(101̄1) NaLiZnS₂ surface (space group P3m1) / r2SCAN+rVV10 / surface energy: 0.5 J/m²